{"compound": "otherwise H-covered Si(110)", "system": "band of the bend of SiH bonded to three Si (6 modes per cell) at the reacting site before the step SiHCl3(g) → SiCl3* + H* (at two bonded surface atoms (bare Si and bare Si)), 1.3 nm² cell", "method": "rev-vdW-DF2", "harmonic wavenumber (intensity-weighted mean) [cm-1]": 601}
{"compound": "amorphous SiO₂ surface model (OH coverage = 4.1 nm⁻²)", "system": "gain peak (mostly the antisymmetric deformation of CH3 bonded to C) in the infrared difference spectrum (after less before, reacting groups only, field normal to the surface, 20 cm-1 line width) of the step O-H* + Si(nPr)Cl3 → O-Si(nPr)Cl2* + HCl, supercell cross-section 1.5 nm²", "method": "r²SCAN+rVV10", "remark": "such values missed their lab check in r2SCAN+rVV10; one small patch, and a learned potential made the glass; the product may have lower forms", "harmonic wavenumber [cm-1]": 1488}
{"compound": "(1̄11) facet of monoclinic HfO₂ hydroxylated to 2.3 terminal and 2.3 bridging OH sites per nm²", "system": "band of the bend of OH bonded to two Hf (mixed with the Hf-O stretch of OH bonded to two Hf; the 5th highest in wavenumber of 5 such; one mode per cell) at the reacting site after the step (O)2HfCl2* + H2O → (O)2HfCl(OH)* + HCl (earlier: HfCl4 binds at O-H and loses Cl as HCl, then the grafted group loses Cl as HCl to another O-H), supercell cross-section 1.3 nm²", "method": "r²SCAN+rVV10", "remark": "such values missed their lab check in r2SCAN+rVV10; the product may have lower forms", "harmonic wavenumber [cm-1]": 560}
{"compound": "β-Si3N4(0001) with 6.0 NH2 and 6.0 NH per nm²", "system": "gain peak (mostly the N-H stretch of hydrogen-bonded NH2 bonded to Mo and Si) in the infrared difference spectrum (after less before, reacting groups only, field normal to the surface, 20 cm-1 line width) of the step Mo(CO)6 → Mo(CO)5* + CO, 1.5 nm² cell", "method": "r²SCAN+rVV10", "remark": "such values missed their lab check in r2SCAN+rVV10; the product may have lower forms", "harmonic wavenumber [cm-1]": 3323}